Computed values

Q: What does r2SCAN give for a Zn atom (bonded to 4 O; 3.35 Å from the defect) at an O vacancy (charge +2; the missing O was bonded to 1 In and 2 Ga; nearest metals Ga at 2.2 Å, In at 2.6 Å, Ga at 3.0 Å, Zn at 3.4 Å and In at 3.5 Å) in amorphous In-Ga-Zn-O (In:Ga:Zn = 1:3:2) (remark: such values missed their lab check; a learned potential made the glass; includes a lasting rearrangement of the glass)?
A: The electric quadrupole interaction constant C_Q(⁶⁷Zn) is 19.2 MHz and the EFG tensor asymmetry is 0.49.

Task: estimate the r2SCAN+rVV10 result for polar Pca2₁ HfO$_2$ containing Sc on 6.25% of cation sites together with compensating O-site vacancies on 1.56% of O sites ((001) layer under equibiaxial strain of -3%, one Hf$_{30}$Sc$_2$O$_{63}$ special quasi-random cell, domain-wall-free switching with interchange of spacer and polar sublayers) (remark: not checked against measurements).
Answer: ferroelectric switching barrier 75.1 meV per formula unit, E$_{reversed}$ − E$_{initial}$ (dopants fixed in place) 19.8 meV per formula unit and P$_{sp}$ (half the switching charge along c) 58.8 μC/cm2

Q: What does RPBE ΔSCF on r2SCAN+rVV10 geometries give for a Cl atom (bonded to Ta, and to 2 Mo of the surface; one of 2 alike) of intact adsorbed TaCl5 on Mo(110) surface with a 1/2 ML (2×1) oxygen overlayer in threefold sites (surface coverage 0.89 nm⁻²) (remark: its lab check passed, but had no case like this; at best metastable, as a reacted form is lower)?
A: The binding energy of the Cl 2p3/2 photoemission line (zero at the Fermi level, calibrated using one measured line) is 198.90 eV.

Q: What does rev-vdW-DF2 give for the CH$_2$CC/Ru(10-11) adsorption system?
A: The adsorbate net charge from Bader charge analysis is -0.77 e, the work function change upon adsorption at one adsorbate per 0.93 nm² is -0.25 eV and the highest harmonic vibrational frequency of the adsorbate is 3094 cm-1.

Q: What does HSE06 ΔSCF on r2SCAN+rVV10 geometries give for an O atom (in a molecule with no bond to the surface; bonded to H and C; donating an H bond to O) of intact adsorbed acetylacetone (enol) on low-cristobalite SiO$_2$ (101) facet carrying trimethylsilyloxy groups at 2.4/nm² and OH at 2.4/nm² (surface coverage 0.61 nm⁻²) (remark: not checked against measurements; one of several forms of this termination; at best metastable, as a reacted form is lower)?
A: The core-level O 1s binding-energy shift (relative to O bonded to H and C in gaseous Hacac) is -0.20 eV.

Q: What does HSE06 on r2SCAN geometries give for an O atom (bonded to 1 In and 3 Zn at 1.88 to 2.19 Å) in amorphous In-Zn oxide (In:Zn = 1:5) (defect-free, quenched sample 1) (remark: such values missed their lab check; a learned potential made the glass)?
A: The ¹⁷O QCC (C_Q) is -3.09 MHz.

Q: What does r2SCAN give for the (V$_\text{B}$ + C$_\text{B}$) complex in c-boron nitride (charge -2, atom: N with 3 B at 1.46 Å, 1.7 Å from the defect)?
A: The ground-state q$_{Bader}$(N) is -2.20 e and the change in N Bader charge relative to the perfect crystal is -0.01 e.

Task: estimate the HSE06 on r2SCAN+rVV10 geometries result for brookite (TiO$_2$)_8 containing 4 substitutional Ge at Ti positions (single quasirandom atomic arrangement, relaxed to σ$_{ij}$ = 0) (remark: the same calculation in r2SCAN+rVV10 missed its lab check; these methods wrongly put other TiO2 phases below rutile; the brookite cell's phonons weren't tested).
Answer: total energy referenced to the rutile polymorph 38.2 meV per formula unit

Task: estimate the HSE06 (relaxed in HSE06) result for interstitial O in non-crystalline InGaZnO$_4$ (at a site where it rests at charge 0 as a peroxide ion, with O bonded to Zn at 1.95 Å, Zn at 2.06 Å, and O bonded to Ga at 1.90 Å, In at 2.32 Å, Fermi level at the conduction band minimum, against ½O2) (remark: a learned potential made the glass; not checked against measurements, and a related check on crystals missed; one site in one model).
Answer: defect formation energy, q = 0 0.65 eV, defect formation energy, q = -1 0.69 eV and defect formation energy, q = -2 -0.87 eV

Task: estimate the rev-vdW-DF2 result for an individual Cl atom on an uncovered TiN(100) substrate (remark: the same calculation in r2SCAN+rVV10 missed its lab check on barriers; the program warned about an electronic state).
Answer: surface migration energy by the hopping mechanism, easiest direction 0.309 eV

Q: What does scalar-relativistic LDA give for a free pair of neutral krypton and palladium atoms (lowest electronic state found, classical scattering, repulsive part of the potential, vs. center-of-mass energy) (remark: not checked against measurements)?
A: The momentum-transfer cross section at 100 eV is 4.57 Å², the momentum-transfer cross section at 300 eV is 2.98 Å², the momentum-transfer cross section at 1000 eV is 1.68 Å² and the momentum-transfer cross section at 3000 eV is 0.878 Å².

Q: What does ωB97M-V//PBE0-D3(BJ) give for the gas-phase reaction TaBr5 + SiH4 → TaHBr4 + SiH3Br (remark: not checked against measurements)?
A: The reaction enthalpy at 298 K is 25.6 kJ mol⁻¹, the reaction free energy at 298 K and 1 bar is 17 kJ mol⁻¹, the reaction free energy at 500 K and 1 bar is 11 kJ mol⁻¹ and the reaction free energy at 700 K and 1 bar is 4 kJ mol⁻¹.

Task: estimate the scalar-relativistic PBE0 result for a free pair of neutral neon and bromine atoms (pair energy minus the sum of the isolated-atom energies, lowest state found) (remark: not checked against measurements).
Answer: E$_{int}$ at R = 2.8 Å 0.044 eV

Q: What does transition-state theory on rev-vdW-DF2//r2SCAN+rVV10 give for the reaction Ru(CO)3(dmbd·H)* + H2 → RuH(CO)3* + dmbd·H2 on amorphous Ta2O5 with 4.7 OH per nm², carrying the product of O-H* + Ru(dmbd)(CO)3 → O-Ru(CO)3(dmbd·H)* (in-plane cell area 1.27 nm², pressure of the gas 10 Pa) (remark: not checked against measurements; one patch of a glass that a learned potential made; the precursor's own reaction is doubtful; the slab has a lower form)?
A: The E$_a$ for desorption of the gaseous product (Arrhenius, 250 °C) is 0.67 eV and the log10 of the desorption rate constant of the gaseous product in s⁻¹ at 250 °C is 11.7.

Task: estimate the LAK on r2SCAN geometries result for GaN (space group P63mc) doped with 1.2×10²¹ cm⁻³ Te (2.78% of the N sublattice) (periodic neutral impurities, r2SCAN lattice of the undoped host, spin-orbit coupling neglected) (remark: the same calculation in HSE06 missed its lab check).
Answer: calculated Δ(E$_C$ − E$_V$) of the pristine host with the same density n of jellium-compensated electrons -0.022 eV, increase in the optical gap ΔE$_g$,opt (undoped host, equal electron density in jellium) 1.471 eV, optical effective mass m*$_{opt}$ of the dopant-free host with as many extra electrons and a uniform neutralizing background 0.459 m_e and unscreened plasma frequency of the undoped host with the same number of electrons in a jellium background 1.91 eV

Task: estimate the rev-vdW-DF2 result for Ti(C$_2$H$_5$)F$_3$ adsorbed on the (110) facet of Al$_3$Ti with Al as the terminating layer.
Answer: nearest-neighbour distance from adsorbate Ti to surface Ti 2.64 Å, shortest Ti–Al bond length between adsorbate and surface 2.76 Å, shortest C–Al bond length between adsorbate and surface 2.20 Å, shortest F–Al bond length between adsorbate and surface 1.86 Å, length of the Ti–C bond in the adsorbed state 2.34 Å and length of the Ti–H bond in the adsorbed state 2.08 Å

Task: estimate the ωB97M-V//ωB97X-D3(BJ) result for dissociative ionization of gaseous CrO$_2$Cl(NH$_2$) to CrO$_2$Cl⁺ + NH$_2$ + 2e⁻ by electron impact (remark: not checked against measurements).
Answer: thermochemical threshold at 0 K 13.52 eV

Task: estimate the r2SCAN result for interstitial O in non-crystalline In$_2$O$_3$ (charge 0, as a peroxide ion, with O bonded to In at 2.16 Å, In at 2.22 Å, and O bonded to In at 2.11 Å, In at 2.33 Å, In at 2.53 Å) (remark: a learned potential made the glass).
Answer: O–O bond distance 1.509 Å, wavenumber of the highest harmonic normal mode of the defect in a frozen host 839 cm-1 and ⟨q$_{Bader}$⟩ of those O atoms -0.71 e

Task: estimate the r2SCAN+rVV10 result for the reaction Si-CH3 + NH3 → Si-NH2 + CH4 of one molecule with one Si-CH3 bond in organosilicate glass (SiCOH) with one methyl group to three Si (modelled as Si30C10O55H30) (at one 1.83 Å bond picked for a low product, with the attacked Si bonded to 3 O and 1 C, and the leaving C to 3 H and 1 Si at angles of 109°, 112° and 113° to the bond) (remark: this method missed its lab check on reaction energies; the glass is a bond-switching model).
Answer: Gibbs free energy of reaction at 25 °C with the byproduct released to the gas phase and each gas at 1 bar -0.85 eV, Gibbs free energy of reaction at 400 °C with the byproduct released to the gas phase and each gas at 1 bar -0.82 eV and Gibbs free energy of reaction at 900 °C with the byproduct released to the gas phase and each gas at 1 bar -0.78 eV

Task: estimate the HSE06 on r2SCAN geometries result for an O atom (bonded to 1 In, 1 Ga and 1 Zn; 2.90 Å from the defect) at interstitial H (charge -1; as H on metal; nearest metals Ga at 1.6 Å, Zn at 1.9 Å, Ga at 2.5 Å, Zn at 3.2 Å and Zn at 3.5 Å) in amorphous In-Ga-Zn oxide (In:Ga:Zn = 1:3:6) (remark: such values missed their lab check; a learned potential made the glass; usually not the lowest form at this charge).
Answer: ¹⁷O QCC (C_Q) 4.56 MHz

Q: What does HSE06 give for interstitial H in a stack of amorphous SiO2 between TiN(001) electrodes with 1.7 more O per nm² (3.2 Å inside the electrode from interface 1, 8.6×10¹³ per cm²) (remark: one site in one model; only its sign was checked against measurements)?
A: The electron injection barrier shift (positive = EWF increase) is -0.01 eV.

Q: What does transition-state theory on optB88-vdW//r2SCAN+rVV10 give for the reaction Ru(acac)2(CO)2 → Ru(acac)(CO)2* + acac* (Ru(acac)2(CO)2 = bis(acetylacetonato)dicarbonylruthenium) on amorphous WO$_3$, OH coverage 4.1 nm⁻² (native WOx model) (in-plane cell area 1.46 nm², pressure of the gas 10 Pa) (remark: r2SCAN+rVV10 missed its lab check on sticking probabilities; one patch of a glass that a learned potential made; with estimated vibrations)?
A: The log10 k$_{fwd}$ (k$_{fwd}$ in s⁻¹, adsorbed reactant) at 250 °C is -9.1.

Q: What does LDA give for antipolar orthorhombic Pbca HfO$_2$ with cation fractions of 6.25% indium and 6.25% tantalum (zero external stress, random alloy modelled by one Hf$_{28}$In$_2$Ta$_2$O$_{64}$ SQS) (remark: not checked against measurements)?
A: The smallest pseudocubic lattice constant is 4.947 Å, the length of the middle pseudocubic axis is 5.002 Å and the max(a$_{pc}$, b$_{pc}$, c$_{pc}$) is 5.174 Å.

Q: What does r2SCAN-D4//rev-vdW-DF2 give for solid Sn(C4H9)2(C4H6S2) (C4H9 has SMILES [CH2-]CCC, C4H6S2 has SMILES CC([S-])=C(C)[S-]) (crystalline molecular solid, P-1 symmetry, primitive-cell Z = 4) (remark: the same calculation in rev-vdW-DF2 missed its lab check on differences between like compounds)?
A: The static-lattice sublimation energy is 123.2 kJ mol⁻¹, the sublimation enthalpy at 298 K, estimated as the static lattice energy magnitude minus 2RT is 118.2 kJ mol⁻¹ and the van der Waals (D4) contribution to the static-lattice sublimation energy is 72.9 kJ mol⁻¹.

Task: estimate the rev-vdW-DF2 result for the decomposition of surface-bound Al(CH$_3$)Br to surface-bound Al(CH$_3$) and bromine adatom on W(110) (remark: this method puts whole depositions too far uphill; a bond is so stretched that an adsorbate may be little more than its pieces).
Answer: reaction energy with each species adsorbed separately -0.34 eV

Task: estimate the r2SCAN+rVV10 result for layered hexagonal Al$_{0.75}$Sc$_{0.25}$N doped with 12.5 cat% Y, held flat (zero external stress, random alloy modelled by one Al$_{30}$Sc$_{12}$Y$_6$N$_{48}$ SQS).
Answer: average Bader charge of Al 2.50 e, average Bader charge of Y 1.95 e, average Bader charge of Sc 1.88 e and average Bader charge of N -2.28 e

Task: estimate the r2SCAN-D4//PBE0-D3(BJ) result for the gas-phase reaction AsMe2Ph → AsMe2 + Ph (remark: not checked against measurements).
Answer: DH_298 (bond dissociation enthalpy) 288.7 kJ mol⁻¹

Task: estimate the RPBE on r2SCAN+rVV10 geometries result for a ferroelectric o-phase (Pca21) Hf$_{0.5}$Zr$_{0.5}$O$_2$ (001) layer between two grounded Ti-terminated TiN (111) contacts (8 cation planes thick, ordered alloy, rock-salt TiN strained to fit the film, abrupt single-domain model, polarization counted from cubic fluorite, with 1/6 O removed for each outermost cation at its top interface, at the bottom electrode) (remark: the same calculation in r2SCAN+rVV10 missed its lab check; a band edge is near the Fermi level in r2SCAN+rVV10, so carriers may spill into the film; includes any change in the interface's bonding).
Answer: Δφ$_{Bn}$ on switching P from pointing toward the electrode to pointing away from it 0.29 eV

Task: estimate the rev-vdW-DF2 result for an ordered monolayer of the phosphonic acid C11H25O4P (R-PO(OH)2 → RPO3H* + ½ H2, R = 11-hydroxyundecyl) on bare Co(0001) (3.17 molecules per nm², 1 per cell) (remark: not checked against measurements; uncertain by about 0.2 μB).
Answer: change in the ferromagnetic slab's spin magnetic moment on monolayer formation 0.1 μB per molecule

Task: estimate the transition-state theory on ωB97M-V//r2SCAN+rVV10 result for the ligand transfer F* + BCl3 → Cl* + BFCl2, which hands Cl to a top Hf atom (originally bonded to 5 F and 1 O) on non-crystalline HfO$_2$ with 6.7 F atoms per square nanometre (1.19 nm² surface cell) (remark: r2SCAN+rVV10 missed its lab check on barriers; a higher saddle may lie on the way; a lower path may exist; much of the barrier may be the way back from a partly reacted state; one patch of a glass that a learned potential made; the barrier may be largely the molecule's release from another site; the surface is metastable, as it has a lower form).
Answer: log10 of the reaction rate per free site (s⁻¹) from the gas at 1 Torr and 250 °C 2.4, log10 of the reaction rate per free site (s⁻¹) from the gas at 1 Torr and 350 °C 2.3, log10 k$_{ads}$→TS (s⁻¹) at 150 °C, adsorbed state as reactant -0.3, log10 k$_{ads}$→TS (s⁻¹) at 250 °C, adsorbed state as reactant 2.5 and log10 k$_{ads}$→TS (s⁻¹) at 350 °C, adsorbed state as reactant 4.3

Task: estimate the ωB97M-V/SMD//B3LYP-D4 result for the aqueous cleavage of the Si-O bond of Si(OSi(OH)3)(OH)2-OSi(OH)3 (a cluster model of SiO2) by HF with H3O⁺ (1 M pre-complexed etchant, +3 explicit H2O, associative route) (remark: this method missed its lab check; the change with temperature is unreliable).
Answer: Gibbs free energy barrier at 80 °C (largest rise from the reactants or any preceding minimum) 67.1 kJ mol⁻¹ and log10 of the Eyring rate constant per bond (s⁻¹) at 80 °C and 1 M preassociated etchant 2.9

Task: estimate the r2SCAN result for self-trapped holes (a peroxide at charge +2) in amorphous In-Ga oxide (In:Ga = 1:1) (on atoms within a few Å of an O site at the top of the valence band, originally bonded to Ga at 1.91 Å, In at 2.04 Å, In at 2.13 Å) (remark: a learned potential made the glass; not checked against measurements, and a related check on crystals missed; a single hole may be bound too weakly; one site in one model).
Answer: E$_c$ − ε(+/2+) 1.75 eV, E$_c$ − ε(0/+) 1.79 eV, ε(+/2+) − E$_v$ 0.05 eV and ε(0/+) − E$_v$ 0.01 eV